{"compound": "La₃AuS₆", "space_group": "P1̄, #2", "system": "(110) surface, 14.2 Å film", "method": "HSE06", "remark": "doubtful: the cells may differ in a second way, such as a distortion that only some of them made, so their differences needn't come from the stated change", "electron affinity [eV]": 4.5}
{"compound": "BaSrZr₂O₆", "space_group": "I4̄2m, #121", "system": "(100) surface, 5.8 Å film", "method": "PBE0@PBE", "electron affinity [eV]": 0.8}
{"compound": "NaReF₆", "space_group": "Fm3̄m, #225", "system": "(110) surface, 8.9 Å film", "method": "r2SCAN", "electron affinity [eV]": 6.0}
{"compound": "Ba2Ag2AsSb", "space_group": "P-6m2", "system": "(11-20) surface, 7.0 Å film", "method": "r2SCAN+D3(BJ)-ATM", "electron affinity [eV]": 3.5}
{"compound": "Cu₂HgSnS₄", "space_group": "Pmn2₁, #31", "system": "(110) surface, 10.1 Å film", "method": "PBEsol", "electron affinity [eV]": 4.5}
{"compound": "Mg₄CuO₅", "space_group": "I4/mmm, #139", "system": "(110) surface, 4.2 Å film", "method": "HSE06", "electron affinity [eV]": 3.3}
{"compound": "VGaO₃", "space_group": "P6₃/mmc, #194", "system": "(101̄0) surface, 8.2 Å film", "method": "HSE06", "electron affinity [eV]": 3.5}
{"compound": "Ga5N2P3", "space_group": "Imm2", "system": "(100) surface, 5.4 Å film", "method": "r2SCAN+D3(BJ)", "electron affinity [eV]": 4.4}
{"compound": "SrNiTeO₆", "space_group": "P312, #149", "system": "(112̄0) surface, 7.5 Å film", "method": "PBEsol", "remark": "doubtful: the cells may be in different spin or electronic states, so their differences needn't come from the stated change", "electron affinity [eV]": 5.9}
{"compound": "melilite-type Be₂Y₂SiO₇", "system": "(100) surface, 3.6 Å film", "method": "PBEsol", "electron affinity [eV]": 2.2}
{"compound": "SrGaAlS₄", "space_group": "P4/nbm, #125", "system": "(100) surface, 11.0 Å film", "method": "HSE12s+SOC", "electron affinity [eV]": 3.2}
{"compound": "BeZn₄Se₃Te₂", "space_group": "Imm2, #44", "system": "(100) surface, 4.0 Å film", "method": "LDA", "electron affinity [eV]": 3.6}
{"compound": "Sb₂AsS₂", "space_group": "C2/m, #12", "system": "two-dimensional crystal, 3 layers", "method": "r2SCAN+D3(BJ)", "electron affinity [eV]": 3.7}
{"compound": "Bi2Se3", "space_group": "P21/m", "system": "(100) surface, 21.7 Å film", "method": "WC", "electron affinity [eV]": 4.6}
{"compound": "Cd3Zn3S4Se2", "space_group": "C2", "system": "(100) surface, 12.1 Å film", "method": "PBEsol", "electron affinity [eV]": 4.2}
{"compound": "caesium lead iodide", "space_group": "Cmcm, #63", "system": "(110) surface, 9.0 Å film", "method": "LDA", "electron affinity [eV]": 3.5}
{"compound": "lanthanum diselenide", "space_group": "P2₁/c, #14", "system": "(001) surface, 12.6 Å film", "method": "HSE06", "electron affinity [eV]": 3.4}
{"compound": "MgLa₂HfO₆", "system": "slab model of the (112̄0) surface, about 11 Å thick, with S for the outermost O", "method": "r2SCAN", "electron affinity [eV]": 3.8}
{"compound": "GdO₂", "space_group": "C2/m, #12", "system": "(010) surface, 3.9 Å film", "method": "HSE06", "electron affinity [eV]": 1.2}
{"compound": "brookite (titania)", "system": "(010) surface, 13.8 Å film", "method": "SCAN", "electron affinity [eV]": 5.4, "measured": "TiO2 (rutile, P42/mnm): electron affinity 3.9 eV (approximate)"}
{"compound": "Na₂Nb₂Se₃S", "space_group": "P3m1, #156", "system": "(112̄0) surface, 5.2 Å film", "method": "PBEsol", "electron affinity [eV]": 4.0}
{"compound": "CaTlTeI", "system": "Se(I) center in a sheet, 1 in 9", "method": "r2SCAN", "remark": "doubtful", "electron affinity [eV]": 5.8}
{"compound": "Si₇C", "space_group": "I4̄2m, #121", "system": "(100) surface, 10.3 Å film", "method": "HISS", "electron affinity [eV]": 4.5}
{"compound": "MgCd₄S₅", "space_group": "I4̄m2, #119", "system": "(100) surface, 6.2 Å film", "method": "r2SCAN", "electron affinity [eV]": 3.8}
{"compound": "Sc2BiSbTe6", "space_group": "Cm", "system": "sheet, 2 layers", "method": "rev-vdW-DF2", "remark": "doubtful", "electron affinity [eV]": 4.6}
{"compound": "HgGeSb₂", "space_group": "I4̄2d, #122", "system": "(110) surface, 4.5 Å film", "method": "LDA", "electron affinity [eV]": 4.4}
{"compound": "BaRuPtO₆", "space_group": "P312, #149", "system": "(112̄0) surface, 5.3 Å film", "method": "PBEsol", "electron affinity [eV]": 5.6}
{"compound": "Ge₃C₂", "space_group": "Imm2, #44", "system": "(110) surface, 11.4 Å film", "method": "r2SCAN", "electron affinity [eV]": 4.5}
{"compound": "K₂CdGeO₄", "space_group": "I4̄, #82", "system": "(100) surface, 14.7 Å film", "method": "r2SCAN", "electron affinity [eV]": 3.2}
{"compound": "Na2UO4", "space_group": "Pbam", "system": "(100) surface, 11.4 Å film", "method": "PBEsol", "electron affinity [eV]": 4.0}
{"compound": "Cs2Al2P2S", "space_group": "C2/m", "system": "(010) surface, 7.9 Å film", "method": "r2SCAN+SOC", "electron affinity [eV]": 1.9}
{"compound": "Ba₃IrO₆", "space_group": "C2/m, #12", "system": "(010) surface, 12.0 Å film", "method": "r2SCAN", "remark": "not the ground state", "electron affinity [eV]": 3.4}